{"formula": "Zn8CS7", "sg": "Cm, No. 8", "case": "two solute atoms near each other", "xc": "PBEsol", "pairwise interaction energy ΔE_int (positive = repulsive) [eV]": -0.280}